- tetragonal ZrSiS(001) on an antiperovskite Sr3BiN(110) substrate: r2SCAN+rVV10 (remark: this method failed a lab check: work of separation) work of separation 0.74 J/m²
- In0.0625Al0.0625Ga0.875As0.9375Sb0.0625/Al0.6875Ga0.3125As on GaAs(001): HSE06 with spin–orbit coupling electron barrier from the first layer into the second 0.315 eV, hole barrier from the first layer into the second 0.515 eV, calculated first layer's gap 1.124 eV, calculated second layer's gap 1.954 eV
- hexagonal WN(0001)/trigonal Mg3Nb6O11(11-20): r2SCAN+rVV10 with HSE06 band edges (remark: this method failed a lab check: a barrier's change between two metals on one substrate) electron barrier 0.58 eV, hole barrier 0.60 eV
- C15 HfMo2(111)/orthorhombic BaSi2O5(100): r2SCAN+rVV10 with HSE06 band edges (remark: this method failed a lab check: a barrier's change between two metals on one substrate) electron barrier 1.13 eV, hole barrier 5.55 eV